When In2 O6 V1 Zn1 (space group #1) is calculated with r²SCAN+U, the electron density-of-states effective mass is 1.8 m0, the effective density of states in the conduction band at 300 K is 5.9e+19 per cm³, the energy of the next same-spin conduction band above the lowest conduction band is 0.32 eV, the spin splitting between the conduction band edges is 0.51 eV, the effective mass of holes is 5.7 m0 and the effective hole mass for density of states calculations is 5.7 m0.
When At2 K2 O1 Rb2 (space group #139) is calculated with r²SCAN+rVV10, the electron density-of-states effective mass is 0.29 m0, the effective density of states in the conduction band at 300 K is 4e+18 per cm³, the splitting between the lowest and second-lowest conduction bands is 1.22 eV, the effective mass of holes is 2.4 m0, the effective hole mass for density of states calculations is 6.8 m0 and the effective density of states for holes at T = 300 K is 4.5e+20 per cm³.
When Ba4As2O (space group P21/m) is calculated with r²SCAN+rVV10, the electron density-of-states effective mass is 0.37 m0, the effective density of states in the conduction band at 300 K is 5.7e+18 per cm³, the splitting between the lowest and second-lowest conduction bands is 0.50 eV, the effective mass of holes is 0.58 m0, the effective hole mass for density of states calculations is 1.4 m0 and the effective density of states for holes at T = 300 K is 4e+19 per cm³.
We ran r²SCAN+rVV10 on Br2 Cl4 K2 Ti1 (space group #139) and found that its electron density-of-states effective mass is 7.7 m0, its effective density of states in the conduction band at 300 K is 5.4e+20 per cm³, its splitting between the lowest and second-lowest conduction bands is 0.00 eV, its effective mass of holes is 1.5 m0, its effective hole mass for density of states calculations is 4.0 m0 and its effective density of states for holes at T = 300 K is 2e+20 per cm³.
We ran r²SCAN+rVV10 on Ba3BiI3 (space group Pm-3m) and found that its electron density-of-states effective mass is 1.1 m0, its effective density of states in the conduction band at 300 K is 2.8e+19 per cm³, its splitting between the lowest and second-lowest conduction bands is 0.00 eV, its effective mass of holes is 0.39 m0, its effective hole mass for density of states calculations is 0.78 m0 and its effective density of states for holes at T = 300 K is 1.7e+19 per cm³.
We ran DFT-r2SCAN on C2 Fr1 La1 O6 (space group #15) and found that its electron density-of-states effective mass is 2.3 m0, its effective density of states in the conduction band at 300 K is 8.9e+19 per cm³, its splitting between the lowest and second-lowest conduction bands is 0.13 eV, its effective mass of holes is 5.3 m0, its effective hole mass for density of states calculations is 7.2 m0 and its effective density of states for holes at T = 300 K is 4.9e+20 per cm³.
When Mn1 Se5 Sn4 (space group #79) is calculated with r²SCAN+rVV10, the electron density-of-states effective mass is 0.61 m0, the effective density of states in the conduction band at 300 K is 1.2e+19 per cm³, the energy of the next same-spin conduction band above the lowest conduction band is 0.44 eV, the effective mass of holes is 0.28 m0, the effective hole mass for density of states calculations is 1.5 m0 and the effective density of states for holes at T = 300 K is 4.5e+19 per cm³.
When Cr2 Rb2 S6 U1 (space group #12) is calculated with r²SCAN+rVV10, the electron density-of-states effective mass is 1.3 m0, the effective density of states in the conduction band at 300 K is 3.9e+19 per cm³, the energy of the next same-spin conduction band above the lowest conduction band is 0.45 eV, the spin splitting between the conduction band edges is 0.87 eV, the effective mass of holes is 5.4 m0 and the effective hole mass for density of states calculations is 7.8 m0.
We ran r²SCAN+U on C1 F5 Mn1 O3 Sr2 (space group #14) and found that its electron density-of-states effective mass is 7.0 m0, its effective density of states in the conduction band at 300 K is 4.7e+20 per cm³, its energy of the next same-spin conduction band above the lowest conduction band is 0.00 eV, its spin splitting between the conduction band edges is 2.13 eV, its effective mass of holes is 6.4 m0 and its effective hole mass for density of states calculations is 3.6 m0.
We ran DFT-r2SCAN on N2 Te1 Zr2 (space group #71) and found that its electron density-of-states effective mass is 1.5 m0, its effective density of states in the conduction band at 300 K is 4.5e+19 per cm³, its splitting between the lowest and second-lowest conduction bands is 1.51 eV, its effective mass of holes is 0.74 m0, its effective hole mass for density of states calculations is 1.9 m0 and its effective density of states for holes at T = 300 K is 6.6e+19 per cm³.
We ran DFT-r2SCAN on Ag1 K1 O4 Se1 (space group #159) and found that its electron density-of-states effective mass is 0.49 m0, its effective density of states in the conduction band at 300 K is 8.6e+18 per cm³, its splitting between the lowest and second-lowest conduction bands is 1.12 eV, its effective mass of holes is 3.1 m0, its effective hole mass for density of states calculations is 11 m0 and its effective density of states for holes at T = 300 K is 9.6e+20 per cm³.
When Ho3 Li4 Pm1 Te8 (space group #166) is calculated with r²SCAN+rVV10, the electron density-of-states effective mass is 0.93 m0, the effective density of states in the conduction band at 300 K is 2.3e+19 per cm³, the splitting between the lowest and second-lowest conduction bands is 0.00 eV, the effective mass of holes is 0.57 m0, the effective hole mass for density of states calculations is 1.5 m0 and the effective density of states for holes at T = 300 K is 4.8e+19 per cm³.
When Cs2 S7 Sb4 (space group #14) is calculated with r²SCAN+rVV10, the electron density-of-states effective mass is 0.90 m0, the effective density of states in the conduction band at 300 K is 2.1e+19 per cm³, the splitting between the lowest and second-lowest conduction bands is 0.00 eV, the effective mass of holes is 2.5 m0, the effective hole mass for density of states calculations is 3.1 m0 and the effective density of states for holes at T = 300 K is 1.4e+20 per cm³.
When Na2USe4 (space group Cmmm) is calculated with r²SCAN+rVV10, the electron density-of-states effective mass is 10 m0, the effective density of states in the conduction band at 300 K is 8.2e+20 per cm³, the splitting between the lowest and second-lowest conduction bands is 0.05 eV, the effective mass of holes is 1.6 m0, the effective hole mass for density of states calculations is 1.7 m0 and the effective density of states for holes at T = 300 K is 5.5e+19 per cm³.
When Ca2 Mn1 O6 Pa1 (space group #14) is calculated with r²SCAN+U, the electron density-of-states effective mass is 6.6 m0, the effective density of states in the conduction band at 300 K is 4.3e+20 per cm³, the energy of the next same-spin conduction band above the lowest conduction band is 0.00 eV, the effective mass of holes is 1.7 m0, the effective hole mass for density of states calculations is 3.2 m0 and the effective density of states for holes at T = 300 K is 1.4e+20 per cm³.
When C3 Cl4 S2 (space group #14) is calculated with r²SCAN+rVV10, the electron density-of-states effective mass is 4.7 m0, the effective density of states in the conduction band at 300 K is 2.6e+20 per cm³, the splitting between the lowest and second-lowest conduction bands is 0.00 eV, the effective mass of holes is 4.2 m0, the effective hole mass for density of states calculations is 9.2 m0 and the effective density of states for holes at T = 300 K is 7e+20 per cm³.
We ran DFT-r2SCAN on K3AgO2 (space group Ibam) and found that its electron density-of-states effective mass is 0.75 m0, its effective density of states in the conduction band at 300 K is 1.6e+19 per cm³, its splitting between the lowest and second-lowest conduction bands is 1.12 eV, its effective mass of holes is 8.5 m0, its effective hole mass for density of states calculations is 9.7 m0 and its effective density of states for holes at T = 300 K is 7.6e+20 per cm³.
When TlCu2AsBr6 (space group R-3) is calculated with r²SCAN+rVV10, the electron density-of-states effective mass is 0.68 m0, the effective density of states in the conduction band at 300 K is 1.4e+19 per cm³, the splitting between the lowest and second-lowest conduction bands is 0.25 eV, the effective mass of holes is 4.4 m0, the effective hole mass for density of states calculations is 15 m0 and the effective density of states for holes at T = 300 K is 1.5e+21 per cm³.
We ran r²SCAN+rVV10 on ordered Mg0.5Cd0.5Te0.5Se0.5 (space group #24) and found that its electron density-of-states effective mass is 0.18 m0, its effective density of states in the conduction band at 300 K is 1.9e+18 per cm³, its splitting between the lowest and second-lowest conduction bands is 1.50 eV, its effective mass of holes is 0.73 m0, its effective hole mass for density of states calculations is 1.8 m0 and its effective density of states for holes at T = 300 K is 6.2e+19 per cm³.
When Cl8 Cu2 Li1 U1 (space group #2) is calculated with r²SCAN+U, the electron density-of-states effective mass is 3.0 m0, the effective density of states in the conduction band at 300 K is 1.3e+20 per cm³, the energy of the next same-spin conduction band above the lowest conduction band is 1.19 eV, the spin splitting between the conduction band edges is 2.26 eV, the effective mass of holes is 4.0 m0 and the effective hole mass for density of states calculations is 4.0 m0.
We ran DFT-r2SCAN on Nb3P6TeO24 (space group R3) and found that its electron density-of-states effective mass is 5.9 m0, its effective density of states in the conduction band at 300 K is 3.6e+20 per cm³, its energy of the next same-spin conduction band above the lowest conduction band is 0.02 eV, its spin splitting between the conduction band edges is 0.12 eV, its effective mass of holes is 13 m0 and its effective hole mass for density of states calculations is 8.4 m0.
We ran r²SCAN+rVV10 on Ac2 Ce1 Rb3 Te6 (space group #12) and found that its electron density-of-states effective mass is 14 m0, its effective density of states in the conduction band at 300 K is 1.4e+21 per cm³, its energy of the next same-spin conduction band above the lowest conduction band is 0.00 eV, its spin splitting between the conduction band edges is 0.27 eV, its effective hole mass for density of states calculations is 18 m0 and its effective density of states for holes at T = 300 K is 1.9e+21 per cm³.
We ran r²SCAN+rVV10 on Br6 Cs1 Pa1 (space group #166) and found that its electron density-of-states effective mass is 31 m0, its effective density of states in the conduction band at 300 K is 4.4e+21 per cm³, its splitting between the lowest and second-lowest conduction bands is 0.23 eV, its effective mass of holes is 2.2 m0, its effective hole mass for density of states calculations is 5.8 m0 and its effective density of states for holes at T = 300 K is 3.5e+20 per cm³.
When Ba1 F6 In1 (space group #13) is calculated with DFT-r2SCAN, the electron density-of-states effective mass is 17 m0, the effective density of states in the conduction band at 300 K is 1.7e+21 per cm³, the energy of the next same-spin conduction band above the lowest conduction band is 0.00 eV, the effective mass of holes is 26 m0, the effective hole mass for density of states calculations is 22 m0 and the effective density of states for holes at T = 300 K is 2.6e+21 per cm³.